| Compound | Symmetry | Functional | Electrons per atom (filled shells, Ir 5d) | Band centre from the valence band top (filled shells, Ir 5d) [eV] | Electrons per atom (filled shells, O 2p) | Band centre from the valence band top (filled shells, O 2p) [eV] |
|---|---|---|---|---|---|---|
| Ba4GaIr2O10 | Cmc21 | r2SCAN meta-GGA | 6.6 | -4.22 | 5.0 | -3.34 |